First-principles data

Compound, Case, Method, Remark, "Apparent activation barrier, referenced to the gas-phase reactant [eV]"
the reaction HCOOH* → HCO* + OH* on Ru(10-15) precovered with 8.9 CO per nm², 1.35 nm² cell, r²SCAN+rVV10//rev-vdW-DF2, "the same calculation in rev-vdW-DF2 missed its lab check on clean surfaces' barriers; the barrier may be too high, as the path starts above the reactants' lowest state; the layer rearranges into a higher form than its reference, and a lower one may exist; the search may have missed a lower arrangement of the layer; any barrier to entering the layer is left out", -0.20
"*CH3CH2I → *CH3CHI + *H on CH2CHCHCH2*-precovered Mo(110), 1.8 CH2CHCHCH2* nm⁻²", cell cross-section 1.12 nm^2, optB88-vdW//rev-vdW-DF2, "the same calculation in rev-vdW-DF2 missed its lab check on clean surfaces' barriers; the layer has a lower arrangement that the search missed; any barrier to entering the layer is left out; only an estimate, as no saddle converged; a reactant or product has no intact minimum; further bonds break past the saddle", -1.06